Simulation summary

A (100) film of Al2Ga2Mn3 (about 8 Å thick (on the ordered crystal's own axes), with Tl for the outermost Al) was studied in PBEsol, where its magnetic moment equals 1.18 μ_B/atom.
Within PBEsol, a neutral Y-on-Mg antisite in MgY3Zn4 [R-3m] (32-atom cell) is found to have a density of states within about 0.4 eV of the Fermi energy of 0.706 states/eV per atom.